First-principles data

Formula & System & Functional & Remark & E$_{f}$ [eV] \\
\hline
zinc-blende HfC & neutral interstitial hafnium (Hf$_{\mathrm{i}}$), 32-site supercell, μ_Hf at the Hf-rich limit & PBE & doubtful: it includes the strain energy of another functional's geometry & 3.26 \\